compound  case  method  remark  Ti 2p3/2 core-level binding energy relative to EF (calibrated against one experimental peak) [eV]
bare (100) face of TiN  surface Ti atom (bonded to 5 N, and to O of the adsorbate; level with the adsorbate-free surface's top heavy atom) beside intact adsorbed N2O, surface concentration Γ = 0.86 nm⁻²  r2SCAN ΔSCF on r2SCAN+rVV10 geometries  its lab check passed, but had no case like this; its calibration, in a metal, may not carry over; at best metastable, as a reacted form is lower  455.13
pristine C54 TiSi2(001)  surface Ti atom (bonded to 8 Si, and to O of the adsorbate; 0.2 Å above the adsorbate-free surface's top heavy atom) beside intact adsorbed OH, surface concentration Γ = 0.64 nm⁻²  PBEsol ΔSCF on r2SCAN+rVV10 geometries  its lab check passed, but had no case like this; the thin slab distorts; the surface is metastable, as it has a lower form; its calibration, in a metal, may not carry over  454.40